First-principles data

## BaLa2S4 in Fd-3m
MACE-MPA-0+D3(BJ) (machine-learned potential) results
bulk modulus K: 44 GPa

## ordered Sn0.25Ge1.75C in P3m1
DFT (PBEsol) results
average volume per atom: 15.8 Å³/atom